According to r2SCAN, Sc in place of Co at the interface of CoSi2(001) on Si(001), with half a plane of Co (1.69×10¹⁴ per cm²) (remark: another sort of site lies lower; a lone dopant may differ; an idealized interface; this method failed its lab check) has an electron injection barrier at the contact of 0.16 eV and a φB,p of 0.62 eV. According to r2SCAN with HSE06 band edges, a Ti4P3 contact on 6H-SiC(0001) (remark: this method failed its lab check) has an n-type SBH of 0.71 eV and a p-type SBH of 2.20 eV. According to dielectric-dependent PBE0, MgSrO2 in contact with 4H-SiC (remark: a learned potential made the glass) has a calculated insulator band gap of 4.921 eV. According to r2SCAN+rVV10 with HSE06 band edges, Fm-3m ErSb(100) on P-3m1 ZrS2(0001) (remark: this method failed a lab check: a barrier's change between two metals on one substrate; 4f levels left out) has an n-type SBH of 0.22 eV and a p-type SBH of 1.45 eV. At the r2SCAN with HSE06 band edges level, an ytterbium contact on gallium antimonide (110) (remark: this method failed a lab check: a barrier's change between two contacts on one III–V crystal; this method failed a lab check: a barrier's change between two nitrides or other such compounds on Si or Ge) shows an n-type SBH of 0.16 eV and a p-type SBH of 0.38 eV. At the r2SCAN+rVV10 level, Cmc21 BaMgF4(010) on P42/mnm SnO2(100) shows a work of separation W_sep of 0.39 J/m2, a minimum interfacial distance of 2.26 angstrom and an interface dipole potential of -0.79 eV. At the r2SCAN+rVV10 level, magnesium selenide (100) with a Ba4As2O(001) overlayer shows a work of separation W_sep of 0.50 J/m2, a minimum interfacial distance of 2.59 angstrom and an interface dipole potential of -1.12 eV. According to r2SCAN+rVV10 with HSE06 band edges, Pm-3m SrMnO3(100) on F-43m BN(100) has a valence band lineup (SrMnO3 measured from BN) of -0.17 eV and a conduction band lineup (SrMnO3 measured from BN) of -4.01 eV. At the r2SCAN+rVV10 level, copper gallium sulfide (110) with an indium phosphide (110) overlayer shows a work of separation W_sep of 0.62 J/m2, a minimum interfacial distance of 2.19 angstrom and an interface dipole potential of -0.19 eV. At the r2SCAN+rVV10 level, molybdenum(110) with a VIr3(110) overlayer shows a work of separation W_sep of 5.69 J/m2, a minimum interfacial distance of 2.51 angstrom and a contact potential across the interface of 0.01 eV. At the r2SCAN+rVV10 level, lithium telluride (111) with a gallium germanium telluride (0001) overlayer shows a work of separation W_sep of 0.22 J/m2, a minimum interfacial distance of 3.30 angstrom and an interface dipole potential of 0.01 eV. At the r2SCAN+rVV10 level, Ga2AsP(100) [zincblende (110)] with a ZrNi3(10-10) overlayer shows a minimum interfacial distance of 2.10 angstrom and an interface dipole potential of 0.33 eV.